Crystal; Space group; Theory; Result
TiCu2; Fd-3m; EAM (force field); lowest optical phonon frequency at Γ (imaginary shown as negative) 66.84 cm⁻¹
PdWTi2; #123; PBEsol; "lowest optical phonon frequency at Γ (imaginary shown as negative) 124.3 cm⁻¹; basal-plane resistivity due to electron-phonon scattering at 300 K 15.58 micro-ohm cm; c-axis electron-phonon resistivity at 300 K 25.95 micro-ohm cm; total EPC strength λ 0.369; electron MFP at 300 K 7.042 nm"